Calculated properties

amorphous SiO2 with 4.1 OH per nm², reaction O-H* + Ru(cymene)(chd) → O-Ru(chd)(cymene·H)* (Ru(cymene)(chd) = (1,3-cyclohexadiene)(p-cymene)ruthenium) at a full inhibitor layer of (dimethylamino)trimethylsilane (bound by SiMe3(NMe2) + H* → SiC3H9* + C2H7N; 2.8 per nm²), less one molecule per cell,, 1.45 nm² cell, gas at 10 Pa
functional: transition-state theory on optB88-vdW//r²SCAN+rVV10
remark: not checked against measurements; one patch of a glass that a learned potential made; the product can fall back, so it assumes a further step that takes 1 s; the slab has a lower form; with estimated vibrations
log10 of the net rate per site in s⁻¹, ignoring competing reactions (150 °C): -18.1
log10 of the net rate per site in s⁻¹, ignoring competing reactions (250 °C): -17.8
log10 of the net rate per site in s⁻¹, ignoring competing reactions (350 °C): -17.5

bare Ru(0001), reaction Hf(MeCp)2Me(OMe) → C14H19HfO* + H* (by C-H scission; Hf(MeCp)2Me(OMe) = methoxo(methyl)bis(methylcyclopentadienyl)hafnium) at a full inhibitor layer of butylphosphonic acid (bound by BuPO3H2 → PC4H10O3* + ½ H2; 5.7 per nm²), 1.57 nm² cell, gas at 10 Pa
functional: transition-state theory on r²SCAN+rVV10
remark: not checked against measurements; a surface atom is drawn up, over an unknown barrier; from a constrained structure, not a true saddle; the final products' energy is unknown; the reference layer relaxed to a lower form; with estimated vibrations
log10 of the net rate per site in s⁻¹, ignoring competing reactions (150 °C): -90.5
log10 of the net rate per site in s⁻¹, ignoring competing reactions (250 °C): -74.1
log10 of the net rate per site in s⁻¹, ignoring competing reactions (350 °C): -62.9

a-Si3N4 slab terminated by NH2 (4.3 nm⁻²) and NH (4.3 nm⁻²), reaction N-H* + HfCl4 → N-HfCl3* + HCl at a full inhibitor layer of acetic acid (bound by AcOH + NH2* → C2H3O2* + NH3; 4.3 per nm²), A = 1.16 nm², P = 10 Pa
functional: transition-state theory on rev-vdW-DF2//r²SCAN+rVV10
remark: not checked against measurements; its edge-sharing tetrahedra may be unusually reactive; one patch of a glass that a learned potential made; the slab has a lower form; with estimated vibrations
log10 of the net rate per site in s⁻¹, ignoring competing reactions (150 °C): -11.9
log10 of the net rate per site in s⁻¹, ignoring competing reactions (250 °C): -7.1
log10 of the net rate per site in s⁻¹, ignoring competing reactions (350 °C): -5.3

clean W(110) surface, reaction [C7H5O]* + MoCl5 → Cl* + [C7H5O]MoCl4* at a full inhibitor layer of benzaldehyde (bound by benzaldehyde → C7H5O* + ½ H2; 2.0 per nm²), A = 1.48 nm², P = 10 Pa
functional: transition-state theory on rev-vdW-DF2//r²SCAN+rVV10
remark: not checked against measurements; the product can fall back, so it assumes a further step that takes 1 s; with estimated vibrations
log10 of the net rate per site in s⁻¹, ignoring competing reactions (250 °C): 1.7
log10 of the net rate per site in s⁻¹, ignoring competing reactions (400 °C): -0.2
log10 of the net rate per site in s⁻¹, ignoring competing reactions (550 °C): -2.7

amorphous Al2O3 with 7.2 OH per nm², reaction C2H5S2* + H* → ethanedithiol at a full inhibitor layer of 1,2-ethanedithiol (bound by ethanedithiol + OH* → C2H5S2* + H2O; 2.7 per nm²), 1.11 nm² cell
functional: transition-state theory on r²SCAN+rVV10
remark: this method missed its lab check on layers' densities and losses; one patch of a glass that a learned potential made; the loss may only thin the layer; the reference surface relaxed to a lower form; the slab has a lower form
log10 of the net rate per site in s⁻¹, ignoring competing reactions (150 °C): 5.7
log10 of the net rate per site in s⁻¹, ignoring competing reactions (250 °C): 7.9
log10 of the net rate per site in s⁻¹, ignoring competing reactions (350 °C): 9.5
log10 of the net rate per site in s⁻¹, ignoring competing reactions (450 °C): 10.5

clean (100) surface of TiN, reaction Mo(cht)(CO)3 → C10H7MoO3* + H* (by C-H scission, on the surface's metal atoms; Mo(cht)(CO)3 = tricarbonyl(cycloheptatriene)molybdenum) at a full inhibitor layer of butanethiol (bound by BuSH → C4H9S* + ½ H2; 5.6 per nm²), A = 1.78 nm², P = 10 Pa
functional: transition-state theory on rev-vdW-DF2//r²SCAN+rVV10
remark: not checked against measurements; from a constrained structure, not a true saddle; its electronic state is in doubt; other bonds change too; the final products' energy is unknown; the inhibitors move aside, over an unknown barrier; the reference layer relaxed to a lower form; with estimated vibrations
log10 of the net rate per site in s⁻¹, ignoring competing reactions (150 °C): -84.3
log10 of the net rate per site in s⁻¹, ignoring competing reactions (250 °C): -68.9
log10 of the net rate per site in s⁻¹, ignoring competing reactions (350 °C): -58.3

OH-terminated amorphous Ta2O5 (4.7 OH nm⁻²), reaction O-[C5H13O2Si]* + Hf(NMe2)4 → O-Hf(NMe2)3* + [C5H13O2Si]NMe2 (Hf(NMe2)4 = tetrakis(dimethylamido)hafnium) at a full inhibitor layer of trimethoxy(propyl)silane (bound by Si(nPr)(OMe)3 + H* → SiC5H13O2* + CH4O; 1.6 per nm²), less one molecule per cell,, A = 1.27 nm², P = 10 Pa
functional: transition-state theory on r²SCAN+rVV10
remark: not checked against measurements; from a constrained structure, not a true saddle; one patch of a glass that a learned potential made; other bonds change too; the slab has a lower form; with estimated vibrations
log10 of the net rate per site in s⁻¹, ignoring competing reactions (150 °C): -14.3
log10 of the net rate per site in s⁻¹, ignoring competing reactions (250 °C): -12.8
log10 of the net rate per site in s⁻¹, ignoring competing reactions (350 °C): -11.9

clean Mo(110) surface, reaction [C4H10O3P]* + Mo(CO)6 → [C4H10O3P]Mo(CO)5* + CO at a full inhibitor layer of butylphosphonic acid (bound by BuPO3H2 → PC4H10O3* + ½ H2; 5.9 per nm²), less one molecule per cell,, A = 1.54 nm², P = 10 Pa
functional: transition-state theory on r²SCAN+rVV10
remark: not checked against measurements; from a constrained structure, not a true saddle; the final products' energy is unknown; the reference layer relaxed to a lower form; with estimated vibrations
log10 of the net rate per site in s⁻¹, ignoring competing reactions (150 °C): -63.2
log10 of the net rate per site in s⁻¹, ignoring competing reactions (250 °C): -51.8
log10 of the net rate per site in s⁻¹, ignoring competing reactions (350 °C): -44.0

OH-terminated amorphous HfO2 (6.7 OH nm⁻²), reaction O-H* + Hf(NMe2)4 → O-Hf(NMe2)3* + HNMe2 (Hf(NMe2)4 = tetrakis(dimethylamido)hafnium) at a full inhibitor layer of hexamethyldisilazane (bound by SiMe3(NHSiMe3) + H* → SiC3H9* + SiC3H11N; 2.5 per nm²), A = 1.19 nm², P = 10 Pa
functional: transition-state theory on r²SCAN+rVV10
remark: not checked against measurements; a surface atom is drawn up, over an unknown barrier; one patch of a glass that a learned potential made; the top may be a constrained point on the way into the layer; with estimated vibrations
log10 of the net rate per site in s⁻¹, ignoring competing reactions (150 °C): -14.3
log10 of the net rate per site in s⁻¹, ignoring competing reactions (250 °C): -12.6
log10 of the net rate per site in s⁻¹, ignoring competing reactions (350 °C): -11.4